- MnIr2Ga4 intermetallic (R-3m, no. 166): r²SCAN bulk modulus 164 GPa
- ordered Sn0.5Ge2.5N4 (F-43m, no. 216): GGA-PBEsol bulk modulus 219 GPa
- COS (R3m, no. 160): SevenNet-l3i5+D3(BJ) (machine-learned potential) bulk modulus 3 GPa
- Hf2Co2Au intermetallic (P4/mbm, no. 127): r²SCAN bulk modulus 175 GPa
- Na2AlCoO4 (sodium aluminum cobalt oxide) (P2/m, no. 10): MACE-MPA-0 (machine-learned potential) bulk modulus 91 GPa
- CrPt4Zn intermetallic (P4/mmm, no. 123): PET-OMat-S (machine-learned potential) (remark: not the ground state) bulk modulus 198 GPa
- C (Fd-3m): PET-OMat-S (machine-learned potential) bulk modulus 424 GPa [experimental value: bulk modulus = 442 GPa (cubic, 298 K)]
- TiMnIrCu intermetallic (P4_2/mmc, no. 131): r²SCAN (remark: doubtful) bulk modulus 173 GPa
- Y4Pd2ZnGa intermetallic (R-3m, no. 166): r²SCAN bulk modulus 81 GPa
- Co6BPb2 (P-62m, no. 189): PET-OMat-S (machine-learned potential) bulk modulus 100 GPa
- Mg3La2O6 (magnesium lanthanum oxide) (R3m, no. 160): GGA-PBEsol (remark: doubtful: the cell is unstable against strain in DFT) bulk modulus 104 GPa
- YMnSb2 (yttrium manganese antimonide) (P4/nmm, no. 129): PET-OMat-S (machine-learned potential) bulk modulus 48 GPa